Computed values

orthorhombic ordered Ga₀.₅Al₀.₅N (Pmc2₁), V_{Ga} center / r²SCAN with HSE06 band edges / photoluminescence linewidth at 300 K for recombination of a conduction-band electron with the defect in charge state -2 0.49 eV
tetragonal ordered Mg₀.₇₅Zn₀.₂₅O (P4/mmm) / r2SCAN meta-GGA / volume 9 A^3/atom
YGe₁₋ₓCoₓ (x = 0.5) (Cmcm), configurationally random alloy / r2SCAN meta-GGA / enthalpy of formation -0.5 eV/atom
fcc iridium (Fm3̄m), Cu as a dilute alloying solute / r2SCAN meta-GGA (remark: it replaces Ir) / dissolution energy from the elemental solute 0.44 eV / enthalpy of dissolution per solute atom at saturation 0.44 eV / change in volume on solute incorporation -1.8 Å³ per solute atom / binding energy Eb of the most strongly bound adjacent solute–vacancy pair -0.14 eV